Calculated properties

At the DFT (r2SCAN) level, MgPd<sub>2</sub>As (001) (Pnma, orthorhombic) (5.6 Å film) shows an average nearest-neighbor distance of 2.526 angstrom, a slab thickness d between the centres of the outermost atoms of 4.348 angstrom and a minimum distance between any two atoms of 2.416 angstrom.
According to hybrid DFT (HSE06), Cs<sub>2</sub>AgRhF<sub>6</sub> (110) (Fm-3m, cubic) (9.3 Å film) has an average nearest-neighbor distance of 2.223 angstrom, a slab thickness d between the centres of the outermost atoms of 8.903 angstrom and a minimum distance between any two atoms of 1.940 angstrom.